formula  space group  system  method  result
yttrium zinc antimonide YZn3Sb3  P63/mmc, no. 194  -  DFT-PBEsol  average DOS within approximately ±0.4 eV of the Fermi level 0.174 states/eV per atom
BaMgAl intermetallic  I4/mmm, no. 139  -2% axial strain in the [110] direction  r2SCAN+SOC  calculated energy band gap 0.00 eV